First-principles data

When LaSbO₄ (No. 14) is calculated with r2SCAN, the root-mean-square displacement of La along one axis at 0 K is 0.035 Å, the root-mean-square displacement of Sb along one axis at 0 K is 0.031 Å and the root-mean-square displacement of O along one axis at 0 K is 0.058 Å.

We ran r2SCAN on ordered In₀.₇₅Al₁.₂₅O₃ (No. 230) and found that its root-mean-square displacement of In along one axis at 0 K is 0.034 Å, its root-mean-square displacement of Al along one axis at 0 K is 0.042 Å and its root-mean-square displacement of O along one axis at 0 K is 0.053 Å.

When double perovskite LiLa₂RuO₆ is calculated with r2SCAN, the root-mean-square displacement of Li along one axis at 0 K is 0.087 Å, the root-mean-square displacement of La along one axis at 0 K is 0.035 Å, the root-mean-square displacement of Ru along one axis at 0 K is 0.031 Å and the root-mean-square displacement of O along one axis at 0 K is 0.058 Å.

When strontium ruthenium oxide (SrRu₂O₈) (No. 148) is calculated with r2SCAN, the root-mean-square displacement of Sr along one axis at 0 K is 0.047 Å, the root-mean-square displacement of Ru along one axis at 0 K is 0.043 Å and the root-mean-square displacement of O along one axis at 0 K is 0.076 Å.